Computed values

ZnCdGePbAs4 (space group C2) was studied in LDA (remark: doubtful: it includes the strain energy of another functional's geometry), where its energy of mixing from Zn2GePbAs4 and Cd2GePbAs4 in the I-42m structure equals -0.018 meV/atom.